Computed values

We ran DFT-r2SCAN on Pd30Zn4As (C2/m, no. 12) (remark: the magnetic order is undecided) and found that its net magnetic moment μ is 0.13 Bohr magnetons per atom.

When AgBi2Te4 (C2/m, no. 12) is calculated with r2SCAN+rVV10, the V/N is 31.6 Å³/atom.

Experiment gives WO3 (phase not stated) a band gap of 2.8 eV (orthorhombic). We ran DFT-HSE06 on WO3 (P-42_1m, no. 113) and found that its calculated VBM–CBM gap is 3.20 eV.

We ran DFT-r2SCAN on Y6N5F (C2/m, no. 12) and found that its formation energy per atom is -2.12 eV per atom.

When CoAl3O6 (Ia-3, no. 206) (ion: Cu, by: interstitial, directions: 1) is calculated with r2SCAN (on a learned potential's structures, which DFT didn't relax again where its forces were small, with any size correction from that potential's own relaxations), the copper interstitial migration energy along the most favorable pathway is 1.50 eV.

When WRu15Si16 (Fm-3m, no. 225) is calculated with DFT-r2SCAN, the modulus of rigidity (G) is 111 GPa and the Young's modulus (Y) is 294 GPa.

Measurements on GeSe (Pnma) find a density of 5.6 g/cm³ (orthorhombic, 298 K) and a cohesive energy of 642 kJ/mol (heats of formation). When alpha-GeSe (Pnma) is calculated with DFT-r2SCAN, the density is 5.08 g/cm3 and the E_coh per atom is 3.41 eV per atom.

We ran evGW0 from r2SCAN on LaZn3AlTi3O12 (R-3, no. 148) and found that its E_g^dir (evGW₀) is 4.69 eV.

When the (010) surface plane of PbCe2ThGe4O16 (C2, no. 5) (on: anion) is calculated with DFT-r2SCAN, the ΔE_H* (anion site) is -2.04 eV.

When BaFeRh3As3 (Cmme, no. 67) is calculated with DFT-r2SCAN, the bulk modulus B_0 is 97 GPa.

We ran DFT-r2SCAN on Ta8SeS (Cm) and found that its density is 14.24 g/cm3, its E_hull (compound itself excluded from the hull) is 76 meV per atom, its E_coh per atom is 7.22 eV per atom and its N(E_F) is 0.73 per eV per atom.

When Y5AlSi6O21 (C2, no. 5) is calculated with a learned potential, harmonic, on a structure that the potential relaxed and DFT didn't, the MLIP-predicted lowest ω_opt(Γ) (< 0 if imaginary) is 66 cm^-1, the maximum phonon frequency at Γ from a machine-learned interatomic potential (no NAC) is 1106 cm^-1, the MLIP-predicted frequency of the softest cell-doubling mode (negative for an unstable mode) is 47 cm^-1, the largest imaginary phonon frequency from a machine-learning potential (given as negative, 0 if none) is 0 cm^-1, the upper limit of the phonon spectrum predicted by an ML potential is 1152 cm^-1 and the average vibrational frequency calculated with a machine-learned force field is 472 cm^-1.

We ran DFT-r2SCAN on In2Hf4N3 (R-3m) and found that its net magnetic moment μ is 0.00 Bohr magnetons per atom.

When the (110) surface plane of Co2MoAl (Fm-3m, no. 225) is calculated with DFT-r2SCAN, the γ_surf is 2.65 J m-2.

We ran DFT-r2SCAN on Ti4TaC4 (I4/m, no. 87) and found that its V/N is 11.4 Å³/atom.

When the (110) surface plane of Ni5Cu2Zn6 (I-43m, no. 217) (non-spin-polarized) is calculated with DFT-r2SCAN, the work function is 4.61 eV.

When Ir2Cd3 (P4_132, no. 213) is calculated with DFT-r2SCAN, the density is 13.65 g/cm3, the E_hull (compound itself excluded from the hull) is 127 meV per atom, the E_coh per atom is 3.44 eV per atom and the N(E_F) is 0.69 per eV per atom.

We ran G0W0 with spin-orbit coupling on AlNbF8 (P-1, no. 2) and found that its calculated VBM–CBM gap is 9.96 eV.

We ran DFT-PBEsol on Y3AuO6 (Cmmm, no. 65) and found that its calculated VBM–CBM gap is 2.04 eV.

When Ra2Ba2O(O2)3 (C2/m) is calculated with r2SCAN+rVV10, the bulk modulus B_0 is 75 GPa.

When Sc4TiTaC5 (Cm, no. 8) is calculated with DFT-r2SCAN, the modulus of rigidity (G) is 124 GPa and the Young's modulus (Y) is 296 GPa.

We ran DFT-r2SCAN on Y10HfN12 (Cm, no. 8) and found that its net magnetic moment μ is 0.00 Bohr magnetons per atom.

When Hf32CuC28S8 (P-3m1, no. 164) is calculated with DFT-r2SCAN, the V/N is 13.8 Å³/atom.

We ran DFT-r2SCAN on Mg5Sc2O8 (Immm) and found that its modulus of rigidity (G) is 107 GPa and its Young's modulus (Y) is 258 GPa.